compound  space group  system  theory  lowest zone-center optical phonon frequency (negative if imaginary) [cm⁻¹]
ordered Ba<sub>3</sub>In<sub>0.5</sub>Ga<sub>0.5</sub>O<sub>5</sub>  I-42m  biaxially strained by -1.5% in the (001) plane  CHGNet 0.3.0 (machine-learned potential)  -40.78